First-principles data

| Compound | Space group | Method | Elastic constant (C11) [GPa] | Elastic constant (C12) [GPa] | Elastic constant (C13) [GPa] | Elastic constant (C33) [GPa] | Elastic constant (C44) [GPa] | Elastic constant (C14) [GPa] |
|---|---|---|---|---|---|---|---|---|
| Ca3Bi2Te6 | R-3m | r²SCAN+rVV10 | 71.5 | 19.3 | 21.6 | 43.4 | 24.9 | -10.4 |